Calculated properties

fragmentation of the vapor-phase Pt(CO)2(py) complex on electron capture into a Pt(CO)2⁻ ion and a pyridine molecule, py: pyridine by PBE0-D3(BJ)//ωB97X-D3(BJ) (remark: not checked against measurements) → thermochemical threshold at 0 K -0.41 eV
beta-Si3N4, nearest-neighbor Hf_Si–V_N pair, charge q = -1, host site N (CN 3, d(N–Si) = 1.73 Å) by r²SCAN (remark: the vacancy's electrons may be shared out unevenly) → mean Bader charge per atom for 2 Si atoms lying 2.1 Å from the defect center 1.90 e, Bader charge of one N atom 2.4 Å from the defect center -2.17 e, mean Bader charge per atom for 2 N atoms lying 2.5 Å from the defect center -2.15 e, mean Bader charge per atom for 3 N atoms lying 2.8 Å from the defect center -2.30 e, mean Bader charge per atom for 2 Si atoms lying 3.2 Å from the defect center 3.08 e, mean Bader charge per atom for 2 N atoms lying 3.2 Å from the defect center -2.32 e